Calculated properties

hafnium vanadium oxide HfV2O6 (C2/m, monoclinic) by MACE-MPA-0 (machine-learned potential) -> volume 14.3 Å³/atom